DFT results

Within GW (G0W0@PBE), ordered Sn0.25Si0.75C (space group P-43m, No. 215) (+0.5% biaxial strain in the (111) plane) is found to have a calculated band gap of 2.4 eV.

Cu2AlGaO4 (space group Imm2) was studied in SevenNet-0 (machine-learned potential) (remark: without LO-TO splitting), where its highest optical phonon frequency at Γ equals 750 1/cm.

Hg3Bi2S2Cl8 (space group C2/m, No. 12) was studied in PBE+D3 (remark: doubtful: it includes the strain energy of another functional's geometry), where its enthalpy of formation equals -0.8 eV per atom.

CuAu-I-type GaAs0.5Sb0.5 was studied in DFT (LDA), where its cell volume per atom equals 25 Å^3/atom.

Within SevenNet-0 (machine-learned potential), AuIn3 (space group P42/mnm, No. 136) is found to have a G_Hill of 3.95 GPa, an E_VRH of 11.45 GPa, an elastic modulus C11 of 47.58 GPa, an elastic modulus C12 of 42.12 GPa, an elastic modulus C13 of 35.27 GPa and an elastic modulus C33 of 36.66 GPa.

PbSrSn2O6 (space group Pmm2) was studied in DFT-r2SCAN (remark: doubtful), where its reciprocal of the direction-averaged inverse hole effective mass equals 1.622 m₀.

Cd4ZnSe5 (space group Imm2) was studied in PBE+D3, where its reciprocal of the direction-averaged inverse hole effective mass equals 0.164 m₀.

NaLaTi2O6 (space group Amm2) (-2.4% biaxial strain in the (010) plane) was studied in SevenNet-0+D3(BJ) (machine-learned potential), where its strain energy E_s equals 14.17 meV atom⁻¹ and its average in-plane stress (tensile positive) equals -8.411 GPa.